Computed values

## Na<sub>2</sub>O<sub>2</sub> (space group #189)
r2SCAN results
formation enthalpy: -1.22 eV per atom
experiment: formation enthalpy -513.2 kJ/mol (hexagonal, 298 K)

## Li<sub>2</sub>SrTl<sub>3</sub> (space group #191)
r2SCAN results
formation enthalpy: -0.29 eV per atom

## Si2P6O3F2 (space group P2)
r²SCAN+rVV10 results
formation enthalpy: -1.66 eV per atom

## CuF<sub>2</sub> (space group #14)
r2SCAN results
formation enthalpy: -1.81 eV per atom
experiment: CuF2 (distorted rutile): formation enthalpy -543 kJ/mol